Computed values

crystal, space group, case, method, remark, result
OH-terminated bixbyite In₂O₃(111) with a bridging OH density of 3.4 nm⁻², -, "N atom (in C6H18N3Sn; bonded to 2 C and Sn) of the adsorbed product of the step O-H* + Sn(NMe2)4 → O-Sn(NMe2)3* + HNMe2, adsorbed at an areal density of 0.56/nm²", r2SCAN on r2SCAN+rVV10 geometries, the product may have lower forms, "ground-state Bader charge of N -1.27 e; Bader charge on N in the core-hole state, including the charge of the hole -1.19 e; Bader electrons gained by the adsorbate upon core-hole creation (overestimates the charge transfer) 0.21"
the Σ85 (11 7 0)[001] symmetric tilt grain boundary in bcc W, -, -, LAK + Landauer transport, the same calculation in r2SCAN missed its lab check, RA product 1.52 fΩ m²; R̄ 52.7 %; area-normalized Landauer conductance 0.3458 ×10¹⁵ S/m²
amorphous In-Ga-Zn oxide (In:Ga:Zn = 1:2:1), -, "O atom (bonded to 3 In and 1 Ga at 1.97 to 2.24 Å), defect-free, quenched sample 8", HSE06 on r2SCAN geometries, such values missed their lab check; a learned potential made the glass, ¹⁷O quadrupolar coupling constant C_Q 2.17 MHz
low-cristobalite SiO₂(101) (single-silanol coverage: 4.9 nm⁻²), -, "band of the skeletal bend at CH bonded to two C and Hf (mixed with the bend of CH bonded to two C and Hf; skeletal bend at Hf bonded to five C and three O; the higher in wavenumber of 2 such; 2 modes per cell) at the reacting site before the step O-Hf(C5H5)(OH)2* + H2O → O-Hf(OH)3* + CpH (earlier: HfCp(NMe2)3 binds at O-H and loses NMe2 as HNMe2, then H2O replaces the grafted group's NMe2 with OH, releasing HNMe2 (twice)), simulation cell of 1.6 nm²", PBEsol, "not checked against measurements; rough, from few k-points", "absolute IR intensity A per cell (E ∥ surface, both directions summed) 0.9 km/mol"
decomposition of adsorbed Co(CH₂CHCH₂)(CO)₃ to adsorbed Co(CO)₃ and adsorbed CH₂CHCH₂ on Co/Si-terminated CoSi₂(110), -, -, optB88-vdW//rev-vdW-DF2, "the same calculation in rev-vdW-DF2 missed its lab check; the path may rise further; only an estimate, as no saddle converged; further bonds break past the saddle", "E_a,app (from the gas-phase reactant) -0.58 eV"
clean silicon (100) surface with p(2×2) dimer buckling, -, "band of the C-C stretch of CH bonded to two C and Hf (mixed with the rock of CH3 bonded to N; the lower in wavenumber of 2 such; one mode per cell) at the reacting site after the step HfCp(NMe2)3 → Hf(C5H5)(NMe2)2* + NMe2*, simulation cell of 1.2 nm²", PBEsol, the product may have lower forms, average length of the stretching bonds 1.420 angstrom
"bare WC(0001), ending in W", -, "ordered monolayer of the carboxylic acid C9H18O2 (R-COOH → RCOO* + ½ H2, R = octyl), coverage 3.9 molecules nm⁻², 2 per surface cell", rev-vdW-DF2, not checked against measurements, bare-surface work function Φ_0 5.13 eV
the reaction MoH2Cp2* → MoH2(Cp)* + (Cp)* on Mo(110) precovered with 10.3 CO per nm², -, 1.75 nm² cell, harmonic transition-state theory on rev-vdW-DF2, "this method missed its lab check on clean surfaces' barriers; the saddle has no imaginary mode on a rigid slab; any barrier to entering the layer is left out; may be too fast, as any rise to the separated fragments isn't counted", "log10(s_r) at 300 °C, with s_r the reactive sticking coefficient without blocking by the layer 0.0"
Ta on W's site in free-standing monolayer WSe2 (2H) under 4% biaxial tension, -, -, HSE06, "the spin is unsure; such sites, shapes and spins missed their lab check", net magnetic moment from spin at q = +1 2 μB
the aqueous oxidation of the Si-Si bond of SiH(SiH3)2-SiH3 (a cluster model of silicon) by HO2⁻, -, "6 further explicit waters, etchant at 1 mol/L, multistep oxidation", ωB97M-V/SMD//B3LYP-D4, this method missed its lab check, "Gibbs free energy barrier at 25 °C (largest rise from the reactants or any preceding minimum) 60.9 kJ/mol; log10 of the Eyring rate constant per bond (s⁻¹) at 25 °C and 1 M etchant 2.1; log k_2 (Eyring, per bond, k_2 in M⁻¹ s⁻¹, 25 °C, infinite dilution) 2.1"
hydroxylated hexagonal La₂O₃(0001) with a surface OH concentration of 10.0 × 10¹⁴ cm⁻², -, "surface O atom (bonded to H and La, and to Hf of the adsorbate; donating an H bond to O; 0.2 Å above the adsorbate-free surface's top heavy atom) beside the adsorbed product of the step O-Hf(C5H5)(NMe2)2* + H2O → O-Hf(C5H5)(NMe2)(OH)* + HNMe2 (earlier: HfCp(NMe2)3 binds at O-H and loses NMe2 as HNMe2), adsorbed at an areal density of 0.83/nm²", r2SCAN ΔSCF on r2SCAN+rVV10 geometries, "its lab check passed, but had no case like this; one of several forms of this termination; the surface is metastable, as it has a lower form; the substrate's O line converged slowly; the product may have lower forms", "O 1s XPS shift due to initial-state effects, measured from the substrate's own peak 1.24 eV"
"dimerized Ge(100) (2×1) with a monolayer of Cl, one on each dimer atom", -, "Ru atom (in O4Ru; bonded to 4 O) of reacted RuO4 (inserted into a surface bond), adsorbed at an areal density of 0.78/nm²", r2SCAN on r2SCAN+rVV10 geometries, other products may be lower, ground-state Bader charge of Ru 1.50 e
Al on Ga's site near the interface of amorphous Al2O3 on amorphous InGaZnO4, -, "2.2 Å into the amorphous InGaZnO4 from interface 1, at a site bonded to 5 O", r2SCAN, one site in one model; a metastable level in HSE06; includes a wider rearrangement of the stack; the same calculation in HSE06 missed its lab check, +1/0 trap level above the valence band edge of amorphous InGaZnO₄ 0.03 eV
clean MgO(100), -, "Hf atom (bonded to 4 N, and to O of the surface) of intact adsorbed Hf(NEtMe)4, adsorbed at an areal density of 0.71/nm²", r2SCAN ΔSCF on r2SCAN+rVV10 geometries, not checked against measurements; less sure for a transition metal in a compound, ΔBE(Hf 4f7/2) vs. Hf bonded to 4 N in Hf(NEtMe)4(g) 0.01 eV; Hf 4f7/2 ΔBE (initial state) relative to Hf bonded to 4 N in gaseous tetrakis(ethylmethylamino)hafnium 0.82 eV; final-state term of the Hf 4f7/2 CLS (total minus initial-state part) relative to Hf bonded to 4 N in gaseous TEMAH -0.81 eV
a-InGaZnO (In:Ga:Zn = 10:1:1), -, "O atom (bonded to 3 In and 1 Zn; 3.96 Å from the defect) at interstitial H (charge -1; as H on metal; nearest metals In at 1.8 Å, Zn at 2.7 Å, In at 2.9 Å, In at 3.3 Å and Ga at 3.3 Å)", r2SCAN, "such values missed their lab check; a learned potential made the glass; the structure isn't a minimum in HSE06; usually not the lowest form at this charge; the sign means little, as η is near 1", ¹⁷O quadrupolar coupling constant C_Q 1.15 MHz; electric-field-gradient (EFG) asymmetry η 0.91
zinc-blende gallium phosphide, F4̄3m, "defect pair of a Si atom occupying a Ga lattice site and a Si atom occupying a Ga lattice site, charge +1, spin 1/2, about C2v symmetry, nucleus: Ga with 4 P at 2.35 to 2.39 Å, 3.78 Å from the atom with the most spin, mean of 4 alike", r2SCAN on HSE06 geometries, -, N↑ − N↓ in the atom's Voronoi cell 0.003 electrons
subsurface oxygen occupying an interstitial position in Sc-terminated ScSi(010), -, "axes c < a < b, the most weakly bound atom of an adsorbed layer of 5.2 O atoms/nm² (3 per cell), with the others left on the surface, most stable site 2.15 to 4.3 Å deep", rev-vdW-DF2, "metastable, as a structure with a displaced host atom lies lower", maximum displacement of a substrate atom due to all O atoms in the supercell 0.27 angstrom; substrate deformation energy per supercell caused by all its O atoms 0.91 eV
Ga₂O₃ in the amorphous state, -, "Ga atom (bonded to 5 O at 1.84 to 2.03 Å), melt-quench model no. 6, without defects", HSE06 on r2SCAN geometries, "such values missed their lab check; a learned potential made the glass; the sign means little, as η is near 1", ⁷¹Ga NMR quadrupolar coupling parameter C_Q -26.2 MHz
a-InGaZnO (In:Ga:Zn = 2:3:1), -, "O atom (bonded to 2 In, 1 Ga and 1 Zn; to 1 In, 1 Ga and 1 Zn without the defect; 3.42 Å from the defect) at an O vacancy with one H 3.9 Å away (charge -1; as H on metal; the missing O was bonded to 1 In, 2 Ga and 1 Zn; the metals nearest to the vacant site are Zn at 1.5 Å, Ga at 1.8 Å, Ga at 2.1 Å, Zn at 2.6 Å and In at 3.6 Å)", LAK on r2SCAN geometries, "such values missed their lab check; a learned potential made the glass; metals trap two of the electrons, and in HSE06 such forms are almost never as stable as charge +1", ¹⁷O quadrupolar coupling constant C_Q 3.15 MHz
cyclo[C(CHCH₃)CHCHCHCH](ads) on Rh(100), -, -, optB88-vdW//rev-vdW-DF2, the same calculation in rev-vdW-DF2 missed its lab check, ΔE_ads (negative for stable adsorption) -3.89 eV; formation energy with CH₄(g) and H₂(g) as reference states 4.32 eV
wurtzite AlN co-doped with Ga (12.5% of cation sites) and Gd (12.5% of cation sites), -, "zero stress, one Al₃₆Ga₆Gd₆N₄₈ SQS supercell, best unconstrained minimum-energy path found for switching 48 f.u.", r2SCAN+rVV10, 4f levels left out, transition-state cell volume normalised by the number of cation sites 23.23 Å³; c/a (TS) 1.623; computed VBM–CBM gap (at the transition state) 3.2 eV
the reaction Ru(C6H6)* → Ru* + C6H6* on Al/Ru-terminated RuAl(110), -, -, rev-vdW-DF2, this method missed its lab check, forward activation barrier from the adsorbed reactant 1.04 eV
ZnO (P63mc) with Br on 1.39% of the O sites (5.9×10²⁰ cm⁻³), -, "periodic array of neutral dopants, at the undoped r2SCAN lattice, no spin-orbit coupling", LAK on r2SCAN geometries, not checked against measurements, E_F − E_C (undoped host with the same number of electrons in jellium) 0.836 eV
a-HfO₂ with OH coverage of 6.7 nm⁻², -, "surface O atom (bonded to Hf, and to Al of the adsorbate; 0.1 Å below the adsorbate-free surface's top heavy atom) beside the adsorbed product of the step O-H* + AlMe2(OiPr) → O-AlMe(OiPr)* + CH4, adsorbed at an areal density of 0.84/nm²", r2SCAN+rVV10, "one small patch, and a learned potential made the glass; the product may have lower forms", length of the O–Hf bond 1.94 angstrom; substrate–adsorbate bond distance d(O–Al) 1.73 angstrom